When the Mn_Ga-In_Ga complex in hexagonal gallium mononitride (charge +1, spin 3/2, about C1 symmetry, nucleus: Ga with 4 N at 1.92 to 1.95 Å, 3.26 Å from the atom with the most spin) is calculated with HSE, the quadrupole coupling eQVzz/h of ⁶⁹Ga is 11.3 MHz, the field-gradient asymmetry η is 0.83, the net spin on the atom (in its Voronoi cell) is 0.013 electrons, the net s spin on the atom (in its PAW sphere) is 0.004 electrons, the net p spin on the atom (in its PAW sphere) is 0.009 electrons and the net d spin on the atom (in its PAW sphere) is 0.002 electrons.